PET-OMat-S (machine-learned potential) predicts that ordered Mg0.5Zn0.5Se in #166 (+1% [0001] uniaxial strain) (remark: without LO-TO splitting) has a maximum zone-center phonon frequency (no LO-TO splitting) of 251 cm⁻¹.
PBEsol gives Au4NBr in #215 a ρ of 11.07 g cm⁻³, a ⟨dNN⟩ of 2.059 Å, an a-axis lattice constant of 5.096 Å and an average first-shell bond length around the Au site of 1.986 Å.
PET-OMAD-S (machine-learned potential) gives fcc scandium dihydride (+3% biaxial strain parallel to (001), zero out-of-plane strain) a lowest Γ-point phonon frequency excluding acoustic modes (imaginary reported as negative) of 966.7 cm⁻¹.
HSEsol predicts that Na2SnPbI6 in P4/m has a calculated min. direct gap of 1.613 eV.
HSEsol predicts that Ba2HgFeS4 in #123 has a total magnetic moment per atom of 0.46 Bohr magnetons per atom.
PBEsol predicts that Cu3Au-type MnNi3 has a total magnetic moment per atom of 1.20 Bohr magnetons per atom. Measurements on it find a saturation moment per atom of 1.02 μB (atomically ordered).
PBE predicts that wurtzite mercury sulfide (cell parameters taken from CdS) has a ⟨dNN⟩ of 2.559 Å and a mean bond length between the Hg site and its 4 nearest neighbours of 2.562 Å.
PBEsol gives vacancy-ordered double perovskite cesium tellurium chloride (+2% biaxial strain parallel to (001), zero out-of-plane strain) an energy relative to the unstrained structure of 1.784 meV/atom and an average in-plane normal stress (+ tensile, − compressive) of 0.428 GPa.
PBE gives TiBi2S6 in Fdd2 (+1.5% biaxial strain in the (001) plane, other dimensions held) a ⟨dNN⟩ of 2.252 Å, a shortest center-to-vertex distance in the Bi coordination polyhedron of 2.510 Å and a distance from bismuth to the furthest atom in its first coordination sphere of 2.715 Å.
r2SCAN predicts that PtPdSi in #216 (+3% [001] uniaxial strain) has an atomic volume of 15.4 A^3/atom.
r2SCAN gives ordered MoSi0.5Ge1.5 in #6 an atomic volume of 15.3 A^3/atom.
PBEsol predicts that cubic tin monophosphide (-3% [001] uniaxial strain) has a ρ of 6.048 g cm⁻³, a ⟨dNN⟩ of 2.675 Å, a shortest center-to-vertex distance in the Sn coordination polyhedron of 2.675 Å, a distance from tin to the furthest atom in its first coordination sphere of 2.771 Å and a mean lateral strain ε_lat of 0.480 %. When SnP (NaCl type, Fm-3m) is measured, the density is 5.86 g/cm³ (high-pressure phase quenched to ambient, powder X-ray diffraction).
LDA gives HfSiC2 in P63mc a formation enthalpy of -0.01 eV/atom.
PBE predicts that TaHf2C3 in #164 has a formation enthalpy of -0.91 eV/atom.
PBE gives ordered Ta0.5Nb0.5P in #51 a formation enthalpy of -0.58 eV/atom.
PBE predicts that BaFeCoAs2 in I-4m2 (-2% biaxial strain in the (001) plane) has an out-of-plane strain ε⊥ for the (001) orientation of 2.134 %.
LAK predicts that RuNbO4 in #14 has a largest local magnetic moment (spin contribution) of 0.853 Bohr magnetons.
SevenNet-l3i5 (machine-learned potential) predicts that B20 iron monosilicide (+1.6% biaxial strain parallel to (001), zero out-of-plane strain) has a lowest Γ-point phonon frequency excluding acoustic modes (imaginary reported as negative) of 139.1 cm⁻¹.
PBEsol gives CdZn3Se4 in P-43m a formation enthalpy of -0.63 eV/atom.
r²SCAN+D3(BJ) predicts that a two-dimensional structure of CaZnCl4 (remark: doubtful: it includes the strain energy of another functional's geometry) has a formation enthalpy of -1.97 eV/atom.
PET-OMat-S (machine-learned potential) predicts that cobalt(II) selenide in #194 has a formation enthalpy of -0.14 eV/atom. As measured, it has a formation enthalpy of -14.6 kcal/mol (298 K).
PBE+D3(BJ) gives rock-salt ZnO in Fm-3m a me* of 0.18 m₀. In experiments on ZnO (wurtzite, P63mc), the electron mass is 0.27 m_e.
PBEsol gives ZrNb2 in Fd-3m a B0 of 150 GPa.
PBE gives silicon carbide in #156 (+1% [0001] uniaxial strain) a hole effective mass mh* harmonically averaged over directions of 0.627 m₀. Experimentally, unstrained SiC (phase not stated) has a hole mass of 1 m_e (mean value).